DFT results

[HSE06] orthorhombic intermetallic Ca2Pt2Zn in Immm: elastic Debye temperature = 249.2 K
[r²SCAN] orthorhombic tantalum iridium silicide TaIrSi in Pnma: elastic Debye temperature = 411.7 K
[PBEsol] trigonal SnB2O3F2 in P31m: elastic Debye temperature = 491.3 K
[LDA] AgH2OCl in Pmma: elastic Debye temperature = 190.4 K
[PBEsol] trigonal ZnCdSr2O2S2 in P3m1: elastic Debye temperature = 304.7 K
[PBEsol] trigonal Zn2Cr4CP in P-3m1: elastic Debye temperature = 561.8 K
[HSE06] orthorhombic zirconium vanadium sulfide ZrV2S in Cmcm, same cell size and shape as ZrTi2S: elastic Debye temperature = 488.5 K
[PBEsol] orthorhombic Ga2NP in Pmn21: elastic Debye temperature = 479.0 K
[PBEsol] rhombohedral Mg2AsBiO6 in R3: elastic Debye temperature = 483.4 K
[PBEsol] monoclinic intermetallic Ta5Cr2 in C2/m, same cell size and shape as Ta5Mo2: elastic Debye temperature = 252.3 K
[r²SCAN] hexagonal intermetallic IrPb in P63/mmc: elastic Debye temperature = 216.2 K
[HSE06] tetragonal AgGdOS in P4/nmm: elastic Debye temperature = 281.3 K
[LDA] tetragonal intermetallic Ru2NiSn in P4/mmm: elastic Debye temperature = 432.3 K
[PBEsol] monoclinic mercury zinc telluride Hg3Zn4Te7 in Cm: elastic Debye temperature = 178.6 K
[GFN1-xTB (tight binding)] In2Ga3P5 in Cm: elastic Debye temperature = 335.4 K
[PET-OMat-S (machine-learned potential)] monoclinic ordered InP0.375Sb0.625 in Cm, Cm ordered phase, 54% dissimilar pairs: elastic Debye temperature = 216.5 K
[LDA] Sr2AsBr in R-3m: elastic Debye temperature = 233.7 K
[r²SCAN] orthorhombic zirconium aluminum selenide Zr3AlSe in Cmcm: elastic Debye temperature = 367.8 K
[r²SCAN] rhombohedral ZrMg2GeO6 in R3: elastic Debye temperature = 703.6 K
[r²SCAN] cubic intermetallic GdAu2Mg in Fm-3m, same cell size and shape as GdAu2Li: elastic Debye temperature = 120.3 K
[HSE06] tetragonal Cs2SCl4Br2 in I4/mmm: elastic Debye temperature = 129.9 K
[r²SCAN] orthorhombic silver selenide Ag2Se in Cmcm: elastic Debye temperature = 130.1 K; vs experiment: Ag2Se (P212121): Debye temperature = 141 K (298 K)
[r²SCAN] monoclinic ruthenium tantalum carbide Ru2Ta2C3 in C2/m, same cell size and shape as Cr2Ta2C3: elastic Debye temperature = 500.3 K
[PBEsol] LiSeO4 in P-1: elastic Debye temperature = 337.8 K
[HSE06] monoclinic zirconium iron silicide Zr2FeSi2 in C2/m: elastic Debye temperature = 564.0 K
[PBEsol] Cs6BiSbS6 in R3m: elastic Debye temperature = 96.95 K
[PBEsol] trigonal Zn5Mg3S6Te2 in P3m1: elastic Debye temperature = 287.2 K
[r²SCAN] Hg2SiS4 in I-42m: elastic Debye temperature = 186.2 K
[PBEsol] monoclinic silver antimonide Ag4Sb in C2/m: elastic Debye temperature = 200.3 K
[HSE06] Rb4ZrTiBi4 in I222: elastic Debye temperature = 103.6 K
[r²SCAN] rhombohedral strontium lutetium hafnium oxide SrLu2HfO6 in R-3: elastic Debye temperature = 388.8 K
[PBEsol] rhombohedral zinc tin oxide ZnSnO3 in R32: elastic Debye temperature = 430.2 K